HSE06 on r2SCAN geometries predicts that a Zn atom (bonded to 4 O; 3.35 Å from the defect) at interstitial H (charge -1; as H on metal; nearest metals Zn at 1.6 Å, Zn at 1.8 Å, Zn at 2.8 Å, Zn at 3.2 Å and Ga at 3.3 Å) in gallium zinc oxide (amorphous, 1 Ga per 2 Zn) (remark: such values missed their lab check; a learned potential made the glass; usually not the lowest form at this charge; includes a lasting rearrangement of the glass) has a ⁶⁷Zn NMR quadrupolar coupling parameter C_Q of -20.7 MHz.
r2SCAN meta-GGA gives a Zn atom (bonded to 4 O and 1 H; to 4 O without the defect; 1.76 Å from the defect) at an O vacancy holding two H (charge 0; as two H on metals; the missing O was bonded to 2 In and 2 Zn; nearest metals In at 1.9 Å, In at 2.2 Å, Zn at 2.3 Å, Zn at 2.3 Å and Ga at 3.4 Å) in low-density amorphous InGaZnO4 (5.24 g/cm³) (remark: such values missed their lab check; a learned potential made the glass) a ⁶⁷Zn NMR quadrupolar coupling parameter C_Q of 28.4 MHz and an electric-field-gradient (EFG) asymmetry η of 0.89.
LAK on r2SCAN geometries predicts that a Zn atom (bonded to 4 O; 3.40 Å from the defect) at an O vacancy holding one H (charge +1; as H on metal; the missing O was bonded to 3 In and 1 Zn; nearest metals Zn at 1.8 Å, In at 2.2 Å, In at 2.4 Å, In at 2.6 Å and In at 3.2 Å) in amorphous In-Ga-Zn oxide (In:Ga:Zn = 2:1:2) (remark: such values missed their lab check; a learned potential made the glass) has a ⁶⁷Zn NMR quadrupolar coupling parameter C_Q of 38.8 MHz.
r2SCAN meta-GGA gives a Zn atom (bonded to 4 O at 1.91 to 2.12 Å) in amorphous phase of In-Ga-Zn-O with 4:2:3 cation stoichiometry (defect-free, melt-quenched sample 5) (remark: such values missed their lab check; a learned potential made the glass) a ⁶⁷Zn NMR quadrupolar coupling parameter C_Q of 27.9 MHz and an electric-field-gradient (EFG) asymmetry η of 0.62.
LAK on r2SCAN geometries predicts that a Zn atom (with a share of the trapped electrons; neighbours O at 2.00, 2.00 and 2.04 Å; nearest metal Zn at 2.56 Å; 1.87 Å from the defect) at an O vacancy (charge 0; the missing O was bonded to 4 Zn; nearest metals Zn at 1.7 Å, Zn at 1.9 Å, Zn at 2.1 Å, Zn at 2.8 Å and Zn at 2.9 Å) in indium zinc oxide (amorphous, 1 In per 5 Zn) (remark: such values missed their lab check; a learned potential made the glass; it may ionize in a larger cell) has a ⁶⁷Zn NMR quadrupolar coupling parameter C_Q of 17.9 MHz and an electric-field-gradient (EFG) asymmetry η of 0.28.
HSE06 on r2SCAN geometries predicts that a Zn atom (bonded to 5 O at 1.96 to 2.45 Å) in indium zinc oxide (amorphous, 1 In per 3 Zn) (defect-free, melt-quenched sample 2) (remark: such values missed their lab check; a learned potential made the glass) has a ⁶⁷Zn NMR quadrupolar coupling parameter C_Q of 18.1 MHz.
r2SCAN meta-GGA predicts that a Zn atom (bonded to 4 O; 3.18 Å from the defect) at interstitial H (charge -1; as H on metal; nearest metals Zn at 1.6 Å, Zn at 1.7 Å, Zn at 3.2 Å, Zn at 3.2 Å and Zn at 3.2 Å) in amorphous Ga-Zn oxide (Ga:Zn = 1:5) (remark: such values missed their lab check; a learned potential made the glass; usually not the lowest form at this charge) has a ⁶⁷Zn NMR quadrupolar coupling parameter C_Q of -23.1 MHz and an electric-field-gradient (EFG) asymmetry η of 0.42.
r2SCAN meta-GGA predicts that a Zn atom (neighbours O at 1.91, 1.97 and 2.08 Å; H at 1.61 Å; nearest metal Zn at 3.03 Å; 1.61 Å from the defect) at an O vacancy holding one H (charge -1; as H on metal; the missing O was bonded to 2 In and 1 Zn; nearest metals Zn at 1.8 Å, In at 2.1 Å, In at 2.3 Å, In at 3.3 Å and In at 3.4 Å) in amorphous phase of In-Ga-Zn-O with 2:1:3 cation stoichiometry (remark: such values missed their lab check; a learned potential made the glass; metals trap two of the electrons, and in HSE06 such forms are almost never as stable as charge +1; includes a lasting rearrangement of the glass; the sign means little, as η is near 1) has a ⁶⁷Zn NMR quadrupolar coupling parameter C_Q of 25.5 MHz and an electric-field-gradient (EFG) asymmetry η of 0.89.
r2SCAN meta-GGA predicts that a Zn atom (bonded to 4 O at 1.90 to 2.08 Å) in amorphous In-Ga-Zn oxide (In:Ga:Zn = 1:2:1) (defect-free, quenched sample 4) (remark: such values missed their lab check; a learned potential made the glass) has a ⁶⁷Zn NMR quadrupolar coupling parameter C_Q of -24.0 MHz and an electric-field-gradient (EFG) asymmetry η of 0.25.
r2SCAN meta-GGA gives a Zn atom (bonded to 4 O; 3.56 Å from the defect) at an O vacancy (charge +2; the missing O was bonded to 2 Ga and 2 Zn; nearest metals Zn at 2.4 Å, Ga at 2.4 Å, Zn at 2.5 Å, Ga at 3.0 Å and Zn at 3.1 Å) in amorphous In-Ga-Zn oxide (In:Ga:Zn = 1:3:6) (remark: such values missed their lab check; a learned potential made the glass; the sign means little, as η is near 1) a ⁶⁷Zn NMR quadrupolar coupling parameter C_Q of 20.6 MHz and an electric-field-gradient (EFG) asymmetry η of 0.95.
r2SCAN meta-GGA predicts that a Zn atom (bonded to 4 O; 3.07 Å from the defect) at an O vacancy holding one H (charge +1; as H on metal; the missing O was bonded to 2 Ga and 1 Zn; nearest metals Ga at 1.8 Å, Zn at 2.0 Å, Ga at 2.5 Å, Zn at 3.1 Å and Ga at 3.3 Å) in gallium zinc oxide (amorphous, 2 Ga per 1 Zn) (remark: such values missed their lab check; a learned potential made the glass; the sign means little, as η is near 1) has a ⁶⁷Zn NMR quadrupolar coupling parameter C_Q of -34.5 MHz and an electric-field-gradient (EFG) asymmetry η of 0.90.
LAK on r2SCAN geometries gives a Zn atom (bonded to 4 O; 3.52 Å from the defect) at an O vacancy holding one H (charge +1; as H on metal; the missing O was bonded to 4 Zn; nearest metals Zn at 2.1 Å, Zn at 2.3 Å, Zn at 2.4 Å, Zn at 2.6 Å and Zn at 3.3 Å) in amorphous phase of In-Ga-Zn-O with 1:1:4 cation stoichiometry (remark: such values missed their lab check; a learned potential made the glass; includes a lasting rearrangement of the glass) a ⁶⁷Zn NMR quadrupolar coupling parameter C_Q of 26.9 MHz.
LAK on r2SCAN geometries predicts that a Zn atom (bonded to 4 O at 1.93 to 2.11 Å) in amorphous phase of In-Ga-Zn-O with 4:1:1 cation stoichiometry (defect-free, melt-quenched sample 4) (remark: such values missed their lab check; a learned potential made the glass) has a ⁶⁷Zn NMR quadrupolar coupling parameter C_Q of -20.6 MHz.
r2SCAN meta-GGA gives a Zn atom (bonded to 4 O; 3.90 Å from the defect) at interstitial H (charge -1; as a hydroxyl; nearest metals Zn at 2.7 Å, In at 2.7 Å, In at 2.8 Å, Zn at 2.8 Å and In at 3.0 Å) in indium zinc oxide (amorphous, 1 In per 1 Zn) (remark: such values missed their lab check; a learned potential made the glass; it may ionize in a larger cell; metals trap two of the electrons, and in HSE06 such forms are almost never as stable as charge +1; includes a lasting rearrangement of the glass) a ⁶⁷Zn NMR quadrupolar coupling parameter C_Q of 23.9 MHz and an electric-field-gradient (EFG) asymmetry η of 0.60.
HSE06 on r2SCAN geometries predicts that a Zn atom (bonded to 4 O; to 5 O without the defect; 2.52 Å from the defect) at interstitial H (charge +1; as a hydroxyl; nearest metals In at 2.5 Å, Zn at 2.5 Å, Zn at 2.5 Å, Ga at 2.7 Å and Ga at 3.0 Å) in amorphous phase of In-Ga-Zn-O with 3:1:2 cation stoichiometry (remark: such values missed their lab check; a learned potential made the glass) has a ⁶⁷Zn NMR quadrupolar coupling parameter C_Q of 15.8 MHz.
HSE06 on r2SCAN geometries gives a Zn atom (bonded to 4 O; 2.41 Å from the defect) at an O vacancy (charge 0; the missing O was bonded to 2 Ga and 1 Zn; nearest metals Ga at 1.6 Å, Ga at 1.6 Å, Zn at 2.4 Å, Zn at 3.2 Å and Zn at 3.6 Å) in amorphous phase of In-Ga-Zn-O with 1:1:2 cation stoichiometry (remark: such values missed their lab check; a learned potential made the glass) a ⁶⁷Zn NMR quadrupolar coupling parameter C_Q of 35.7 MHz.
HSE06 on r2SCAN geometries gives a Zn atom (bonded to 4 O; 3.51 Å from the defect) at an O vacancy holding one H (charge -1; as H on metal; the missing O was bonded to 2 In, 1 Ga and 1 Zn; nearest metals In at 1.8 Å, In at 1.9 Å, In at 2.7 Å, In at 3.3 Å and Ga at 3.6 Å) in amorphous In-Ga-Zn oxide (In:Ga:Zn = 5:1:3) (remark: such values missed their lab check; a learned potential made the glass; it may ionize in a larger cell; metals trap two of the electrons, and in HSE06 such forms are almost never as stable as charge +1) a ⁶⁷Zn NMR quadrupolar coupling parameter C_Q of 11.8 MHz.
r2SCAN meta-GGA gives a Zn atom (bonded to 4 O; 3.41 Å from the defect) at interstitial H (charge -1; as H on metal; nearest metals In at 1.8 Å, In at 1.9 Å, Zn at 2.9 Å, In at 3.0 Å and Zn at 3.4 Å) in indium zinc oxide (amorphous, 2 In per 1 Zn) (remark: such values missed their lab check; a learned potential made the glass; usually not the lowest form at this charge) a ⁶⁷Zn NMR quadrupolar coupling parameter C_Q of 17.1 MHz and an electric-field-gradient (EFG) asymmetry η of 0.58.
r2SCAN meta-GGA gives a Zn atom (bonded to 4 O at 1.96 to 2.04 Å) in amorphous In-Ga-Zn oxide (In:Ga:Zn = 1:3:2) (defect-free, quenched sample 7) (remark: such values missed their lab check; a learned potential made the glass) a ⁶⁷Zn NMR quadrupolar coupling parameter C_Q of 31.0 MHz and an electric-field-gradient (EFG) asymmetry η of 0.09.
HSE06 on r2SCAN geometries predicts that a Zn atom (bonded to 4 O; 3.53 Å from the defect) at interstitial H (charge +1; as a hydroxyl; nearest metals Ga at 2.5 Å, In at 2.7 Å, In at 3.0 Å, In at 3.3 Å and Zn at 3.5 Å) in amorphous phase of In-Ga-Zn-O with 2:1:1 cation stoichiometry (remark: such values missed their lab check; a learned potential made the glass) has a ⁶⁷Zn NMR quadrupolar coupling parameter C_Q of 26.9 MHz.